When Na4SiGeO6 (space group Cm) (at p = 3 GPa) is calculated with GGA-PBE, the longest distance from Na to its first shell of neighbours is 2.598 Å and the change in volume is -4.595 %. We ran r2SCAN meta-GGA on NaMnBi (space group P4/nmm) (under biaxial strain of +0.75% in the (110) plane) (remark: doubtful) and found that its longest distance from Na to its first shell of neighbours is 3.472 Å. We ran GGA-PBE on sodium ferrite (space group C2/m) (under biaxial strain of +1.6% in the (100) plane) and found that its longest distance from Na to its first shell of neighbours is 2.445 Å and its strain normal to the (100) plane is -1.108 %. When NaYZr2O6 (space group Amm2) is calculated with GGA-PBE, the longest distance from Na to its first shell of neighbours is 2.411 Å. When neighborite (sodium magnesium fluoride) is calculated with GGA-PBEsol, the longest distance from Na to its first shell of neighbours is 2.699 Å. We ran GGA-PBEsol on Na3Bi2 (space group C2/c) (-1.2% [100] uniaxial strain) and found that its longest distance from Na to its first shell of neighbours is 4.030 Å and its mean transverse strain is 0.368 %. We ran r2SCAN meta-GGA on Na4CuPdF8 (space group P-1) and found that its longest distance from Na to its first shell of neighbours is 2.657 Å. We ran GGA-PBE on Na6Cl5Br (space group Cmmm) and found that its longest distance from Na to its first shell of neighbours is 2.959 Å.